bare W(110), reaction MoCl5 → MoCl4* + Cl* at a full inhibitor layer of aniline (bound by aniline → C6H6N* + ½ H2; 2.0 per nm²), less one molecule per cell,, 1.48 nm² cell, gas at 10 Pa / transition-state theory on optB88-vdW//r²SCAN+rVV10 (remark: not checked against measurements; with estimated vibrations) / log10 of the forward rate constant from the adsorbed state (s⁻¹) at 400 °C: 11.5
methyl-functionalized amorphous SiO2 (model of SiOCH) with 2.8 Si-CH3/nm² and 1.4 OH/nm², reaction O-H* + Ru(EtCp)2 → O-Ru(EtCp)* + EtCpH (Ru(EtCp)2 = bis(ethylcyclopentadienyl)ruthenium) at a full inhibitor layer of butyltrihydroxysilane (bound by Si(nBu)(OH)3 → SiC4H11O3* + H*; 2.8 per nm²), less one molecule per cell,, 1.45 nm² cell, gas at 10 Pa / transition-state theory on r²SCAN+rVV10 (remark: not checked against measurements; one patch of a glass that a learned potential made; the slab may have a lower form; with estimated vibrations) / lg(r_net / s⁻¹) per site, competing pathways excluded, T = 150 °C: -22.6 / lg(r_net / s⁻¹) per site, competing pathways excluded, T = 250 °C: -18.5 / lg(r_net / s⁻¹) per site, competing pathways excluded, T = 350 °C: -15.7